Compound  Symmetry  Case  Functional  Remark  ε(2+/0) − Ev [eV]  Ec − ε(2+/0) [eV]  ε(0/-) − Ev [eV]  Ec − ε(0/-) [eV]  ε(-/2-) − Ev [eV]  Ec − ε(-/2-) [eV]
O4SiZr  I41/amd, No. 141  C at an interstitial site (C_i)  r2SCAN with HSE06 band edges  a lower state may be missing; the host's gap may be too narrow  3.07  3.38  3.94  2.51  4.48  1.97